First-principles data

We ran DFT (r2SCAN) on orthorhombic BiSr (space group Cmcm, no. 63) and found that its width of the clear window above the lowest plasmon is 0.00 eV, its width of the hyperbolic range of photon energy is 0.19 eV, its chroma C* is 4, its lightness L* is 69, its redness a* is -2 and its yellowness b* is -3.
When rhombohedral Cu6NaSe4 (space group R-3m, no. 166) is calculated with r2SCAN+rVV10, the width of the clear window above the lowest plasmon is 0.00 eV, the width of the hyperbolic range of photon energy is 0.10 eV, the chroma C* is 11, the lightness L* is 62, the redness a* is -1 and the yellowness b* is 11.
When Cu3Te2 (space group P4mm) is calculated with DFT (r2SCAN), the width of the clear window above the lowest plasmon is 0.00 eV, the width of the hyperbolic range of photon energy is 0.00 eV, the chroma C* is 14, the lightness L* is 65, the redness a* is -12 and the yellowness b* is -8.
We ran DFT (r2SCAN) on tetragonal NiBaNa3Ge (space group P4/nmm, no. 129) and found that its width of the clear window above the lowest plasmon is 0.00 eV, its width of the hyperbolic range of photon energy is 0.00 eV, its chroma C* is 11, its lightness L* is 82, its redness a* is 2 and its yellowness b* is 11.
When cubic perovskite NbSrO3 is calculated with DFT (r2SCAN), the width of the clear window above the lowest plasmon is 0.51 eV, the width of the hyperbolic range of photon energy is 0.00 eV, the chroma C* is 86, the lightness L* is 67, the redness a* is 47 and the yellowness b* is 72.
We ran r2SCAN+rVV10 on tetragonal Cu4KSe3 (space group P4/mmm, no. 123) and found that its width of the clear window above the lowest plasmon is 0.35 eV, its width of the hyperbolic range of photon energy is 0.00 eV, its chroma C* is 4, its lightness L* is 53, its redness a* is -3 and its yellowness b* is -2.
We ran DFT (r2SCAN) on orthorhombic Al3Ga2Pt3Si (space group Imm2, no. 44) and found that its width of the clear window above the lowest plasmon is 0.00 eV, its width of the hyperbolic range of photon energy is 0.00 eV, its chroma C* is 43, its lightness L* is 91, its redness a* is -9 and its yellowness b* is 42.
When trigonal CuCaI (space group P-3m1, no. 164) is calculated with r2SCAN+rVV10, the width of the clear window above the lowest plasmon is 0.00 eV, the width of the hyperbolic range of photon energy is 0.46 eV, the chroma C* is 21, the lightness L* is 51, the redness a* is 20 and the yellowness b* is -5.
We ran DFT (r2SCAN) on hexagonal Be2LuCaB2 (space group P-6m2, no. 187) and found that its width of the clear window above the lowest plasmon is 0.00 eV, its width of the hyperbolic range of photon energy is 0.13 eV, its chroma C* is 1, its lightness L* is 84, its redness a* is 1 and its yellowness b* is 0.00.
When KGeTe (space group Cmcm) is calculated with DFT (r2SCAN), the width of the clear window above the lowest plasmon is 0.00 eV, the width of the hyperbolic range of photon energy is 0.72 eV, the chroma C* is 5, the lightness L* is 54, the redness a* is -4 and the yellowness b* is 4.
We ran DFT (r2SCAN) on rhombohedral ZrHCl (space group R-3m, no. 166) and found that its width of the clear window above the lowest plasmon is 0.66 eV, its width of the hyperbolic range of photon energy is 0.34 eV, its chroma C* is 4, its lightness L* is 61, its redness a* is 3 and its yellowness b* is -2.
When half-Heusler AuLiSb is calculated with DFT (r2SCAN), the width of the clear window above the lowest plasmon is 0.00 eV, the width of the hyperbolic range of photon energy is 0.00 eV, the chroma C* is 56, the lightness L* is 76, the redness a* is 12 and the yellowness b* is 54.
When LiPtAs (space group F-43m) is calculated with DFT (r2SCAN), the width of the clear window above the lowest plasmon is 0.00 eV, the width of the hyperbolic range of photon energy is 0.00 eV, the chroma C* is 28, the lightness L* is 87, the redness a* is 1 and the yellowness b* is 28.
We ran DFT (r2SCAN) on cubic SrBa (space group Pm-3m, no. 221) and found that its width of the clear window above the lowest plasmon is 0.00 eV, its width of the hyperbolic range of photon energy is 0.00 eV, its chroma C* is 13, its lightness L* is 82, its redness a* is 0.00 and its yellowness b* is 13.
We ran DFT (r2SCAN) on Li4Au2InSn (space group I-42d) and found that its width of the clear window above the lowest plasmon is 0.00 eV, its width of the hyperbolic range of photon energy is 0.00 eV, its chroma C* is 61, its lightness L* is 90, its redness a* is -12 and its yellowness b* is 59.
When Heusler InAg2Li is calculated with DFT (r2SCAN), the width of the clear window above the lowest plasmon is 0.00 eV, the width of the hyperbolic range of photon energy is 0.00 eV, the lightness L* is 88 and the least plasma energy over polarisations is 8.33 eV.